First-principles data

the reaction cyclo[CH2CH2CHCHCH]* → CpH* + H* on N-terminated ε-TaN(10-11) by r2SCAN+rVV10//rev-vdW-DF2 (remark: not checked against measurements) => reaction energy at infinite separation of the adsorbed species -0.87 eV
bare Mo(110), MoCl5 adsorbed on a full inhibitor layer of HCOOH (bound by HCOOH → CHO2* + ½ H2; 7.2 per nm²), less one molecule per cell,, 1.54 nm² cell by rev-vdW-DF2//r2SCAN+rVV10 (remark: not checked against measurements) => molecular adsorption energy, E(surface + molecule) − E(surface) − E(molecule) -2.10 eV
4H-SiC in P63mc, P on Si's site next to interstitial H, 4H polytype, charge 0, on the Si site with 4 C at 1.89 to 1.90 Å, atom: P with 1 H at 1.58 Å and 4 C at 1.84 to 1.98 Å, part of the defect by PBEsol ΔSCF on r2SCAN geometries (remark: such values missed their lab check, which had only other elements) => P 2p binding energy minus that of phosphorus substituting for silicon in charge state +1 -0.81 eV
the gas-phase dissociative electron attachment e⁻ + SiH3(NMe2) → SiH3⁻ + NMe2 by CCSD(T)//ωB97X-D3(BJ) (remark: not checked against measurements) => 0 K thermochemical threshold energy 2.46 eV
amorphous gallium-zinc oxide (1:1 Ga:Zn), Ga atom (bonded to 5 O; 1.90 Å from the defect) at an O vacancy (charge +2; the missing O was bonded to 2 Ga and 1 Zn; nearest metals Ga at 1.9 Å, Ga at 2.0 Å, Zn at 2.2 Å, Zn at 3.1 Å and Ga at 3.2 Å) by HSE06 on r2SCAN geometries (remark: such values missed their lab check; a learned potential made the glass) => ⁷¹Ga C_Q 5.7 MHz
gas-phase ligand-exchange reaction ScCl$_3$ + Al(C$_2$H$_5$)$_3$ → Sc(C$_2$H$_5$)Cl$_2$ + Al(C$_2$H$_5$)$_2$Cl by ωB97X-D3(BJ) => change in entropy from reactants to products at 298 K and 1 bar 16.3 J/(mol K), reaction zero-point energy change ΔE$_{ZPE}$ -1.6 kJ/mol
alpha-Al2O3 in R-3c, C on O's site, charge -2, C1 symmetry by HSE06 at r2SCAN's lattice => mean C–Al distance (defect C to 3 Al neighbours) 1.903 Å
TaHF$_3$⁺ → H⁺ + TaF$_3$ in the gas phase by ωB97M-V//ωB97X-D3(BJ) (remark: not checked against measurements) => reaction energy for dissociation at 0 K 8.33 eV
the aqueous reaction CH3C(O)OOH + SiF2(OH)(SiH3) → CH3COOH + SiF2(OH)(OSiH3), undissociated molecules at 1 mol/L in pure water, no explicit solvent by ωB97M-V/C-PCM//B3LYP-D4 (remark: checked against only a few measurements) => Δ$_r$G(25 °C) -542.1 kJ/mol
amorphous InGaZnO$_4$ surface at a coverage of 6.9 OH per nm², F atom (in F5W; bonded to W, and to Ga of the surface) of the adsorbed product of the step O-H* + WF6 → O-WF5* + HF, coverage 0.86 × 10¹⁴ cm⁻² by PBEsol ΔSCF on r2SCAN+rVV10 geometries (remark: its lab check passed, but had no case like this; one small patch, and a learned potential made the glass; the surface is metastable, as it has a lower form; the product may have lower forms) => F 1s XPS binding energy referred to the vacuum level of the surface before adsorption and calibrated to a single measured peak 690.35 eV
tetragonal BTO, H-on-O substitution, at the 1b Wyckoff position with 2 Ti nearest neighbours, average distance 2.05 Å by r²SCAN (remark: the perfect host is probably unstable at 0 K) => number of unpaired spins in charge state +1 0.0, number of unpaired spins in charge state 0 1
model SiOCH: methylated a-SiO$_2$, 2.8 Si-CH$_3$ nm⁻², 1.4 OH nm⁻², inhibitor layer of trichloro(propyl)silane (bound by Si(nPr)Cl3 + H* → SiC3H7Cl2* + HCl), 1.45 nm² supercell by rev-vdW-DF2//r2SCAN+rVV10 (remark: r2SCAN+rVV10 missed its lab check on layers' densities and losses; another form might fill its gaps; one patch of a glass that a learned potential made; the slab may have a lower form; this layer may not form) => saturation density of molecules, until sites are exhausted or further molecules bind over 0.6 eV more weakly than the first 0.7 molecules per nm²
Cl substituting for Al at the coincidence interface of Al3Sc(111) with Ti(0001), one solute atom per 0.87 nm², matched at 1:4 surface cells, rotated by 0°, Ti strained by -1.6% and -1.6% by r²SCAN (remark: this method missed its lab check; an idealized interface, with no sites tried inside the Ti; the conductor would break within itself first) => Rice-Wang ΔW$_{sep}$ per solute, solute retained on the cleaved Al$_3$Sc surface (< 0 embrittling) -2.06 eV, change in work of separation per unit area, solute on the Al$_3$Sc fracture surface -0.38 J/m^2
monoclinic HfO2 in P21/c, Rh on Hf's site, net spin 0 μB at charge -1 and 1 μB at charge -2 by HISS (remark: the host also self-traps holes; such values missed their lab check) => photoluminescence linewidth at 0 K for recombination of a valence-band hole with the defect in charge state -2 0.60 eV
amorphous indium-zinc oxide (5:1 In:Zn), O atom (bonded to 3 In; 2.72 Å from the defect) at an O vacancy (charge +2; the missing O was bonded to 3 In and 1 Zn; nearest metals Zn at 2.5 Å, In at 2.6 Å, In at 2.7 Å, In at 2.7 Å and In at 3.0 Å) by r²SCAN (remark: not checked against measurements; a learned potential made the glass; without the cell's charged background, about 0.2 eV higher per unit of positive charge; with the core hole its sign may differ) => initial-state chemical shift of the O 1s binding energy from its mean in the defect-free film 0.34 eV, initial-state ΔBE(O 1s) vs. the same atom without the defect 0.41 eV
amorphous InGaZnO_x (In/Ga/Zn molar ratio 1/1/2), Ga atom (bonded to 4 O at 1.81 to 1.88 Å), quenched, defect-free, sample ID 3 by r2SCAN with semicore states (remark: such values missed their lab check; a learned potential made the glass) => ⁷¹Ga C_Q 17.7 MHz
amorphous Ga$_2$O$_3$ (a-Ga$_2$O$_3$), O atom (bonded to 3 Ga; 3.82 Å from the defect) at an O vacancy (charge +2; the missing O was bonded to 3 Ga; nearest metals Ga at 2.2 Å, Ga at 2.4 Å, Ga at 2.7 Å, Ga at 3.4 Å and Ga at 3.5 Å) by LAK on r2SCAN geometries (remark: such values missed their lab check; a learned potential made the glass) => ¹⁷O quadrupolar coupling constant C_Q 4.84 MHz
amorphous indium-gallium oxide (1:1 In:Ga), In atom (bonded to 5 O; to 6 O without the defect; 3.55 Å from the defect) at interstitial H (charge -1; as H on metal; nearest metals In at 1.8 Å, Ga at 2.7 Å, In at 2.8 Å, Ga at 2.9 Å and Ga at 3.1 Å) by r²SCAN (remark: not checked against measurements; a learned potential made the glass; usually not the lowest form at this charge; without the cell's charged background, about 0.2 eV higher per unit of positive charge; with the core hole its sign may differ) => initial-state chemical shift of the In 1s binding energy from its mean in the defect-free film -0.17 eV, initial-state ΔBE(In 1s) vs. the same atom without the defect 0.04 eV
gas-phase reaction GeH3(iPr) → GeH3 + iPr by PBE0-D3(BJ) => initial-state Ge-C bond length for the ligand that is lost 1.962 Å, total Wiberg-Mayer bond order to the leaving ligand 0.92, relaxed force constant of the dissociating bond 244 N/m, Q$_{Bader}$(L), L = leaving ligand, reactant geometry -0.32 e, D$_e$ (frozen fragment geometries) 335 kJ/mol
Cu adatom on free-standing monolayer 2H-MoSe$_2$ by r2SCAN+rVV10 (remark: not checked against measurements) => uncharged-defect formation energy (μ_Cu from bulk fcc Cu) 2.51 eV
gaseous GeClBr3⁺, doublet, cation of: tribromochlorogermane by ωB97X-D3(BJ) => E$_{ZPE}$ 0.122 eV, lowest harmonic frequency 72 cm-1, ω$_{max}$ (harmonic) 513 cm-1
dissociative ionization of gaseous SiCl$_2$(NH$_2$) by electron impact to give SiCl$_2$ + NH$_2$⁺ + 2 e⁻ by B2GP-PLYP-D3(BJ)//ωB97X-D3(BJ) (remark: not checked against measurements) => 0 K thermochemical threshold energy 13.85 eV
breaking of the Ge-Si bond in a cluster model of SiGe, GeH(GeH$_3$)(SiH$_3$)-SiH$_3$, on reaction with HF$_2$⁻ in the aqueous phase, 3 additional explicit water molecules, 1 M etchant, direct pathway without adduct formation by ωB97M-V/C-PCM//B3LYP-D4 (remark: this method missed its lab check; ωB97M-V's barriers for Ge and SiGe are far above those from measured etch rates) => ΔG‡ at 25 °C (maximum rise in G from the reactants or any prior minimum) 177.9 kJ/mol, base-10 logarithm of the per-bond Eyring rate in s⁻¹ at 25 °C and an etchant concentration of 1 mol L⁻¹ -18.4
diffusion of the Al vacancy along the Σ7 (321)[-111] symmetric tilt grain boundary in CsCl-type RuAl by RPBE (remark: not checked against measurements; not relaxed in its magnetic state) => minimum migration barrier over directions, relative to the bulk value 0.00 eV, migration barrier in the easiest direction minus the bulk's, plus the segregation energy -1.42 eV